When the process MoO(NH)Cl3(a) → MoO(HCl)NCl2(a) on a β-Mo2N(001) slab terminated by Mo/N is calculated with optB88-vdW//rev-vdW-DF2 (remark: this method puts whole depositions too far uphill), the surface reaction energy ΔE, each adsorbate in its own cell is 1.43 eV.

When the band of the bend of CH bonded to two C and Ru (mixed with the skeletal bend at CH bonded to two C and Ru; the 6th highest in wavenumber of 6 such; 5 modes per cell) at the reacting site after the step Si-H* + RuCp2 → Si-Ru(C5H5)* + CpH on hydrogen-terminated silicon (100)-(2×1) with one hydrogen atom at each end of every dimer (cell covering 1.2 square nanometres) is calculated with r²SCAN+rVV10 (remark: the product may have lower forms), the harmonic vibrational frequency of the band's lowest mode is 820 cm^-1 and the highest harmonic frequency in the band is 863 cm^-1.